SiGeO4 (I-4)
functional: RPA@r2SCAN
mixing enthalpy with respect to I-42d SiO2 and I-42d GeO2: 21.01 meV atom⁻¹